DFT results

Compound; Case; Theory; Remark; r(Ta-H) [Å]; min. Ta-Ta bond distance [Å]; max. Ta-Ta bond distance [Å]
bare Ta(110) slab; "surface Ta atom (bonded to H and 10 Ta; level with the adsorbate-free surface's top heavy atom; one of 2 alike) beside reacted SiHCl3 (split into ClSi (on Ta), H (on Ta) and 2 × Cl (on Ta)), θ = 0.81 nm⁻²"; r2SCAN+rVV10; other products may be lower; 2.03; 2.76; 3.30